| Formula | Space group | Case | Method | Result |
|---|---|---|---|---|
| CaPb4S5 | I4/m | Al substitutional on Pb, 1 out of 12 | PET-MAD-S 1.6+D3(BJ) (machine-learned potential) | energy of substitution 0.1 eV |
| ZrAuGa | F-43m | - | LDA | calculated band gap 0.6 eV |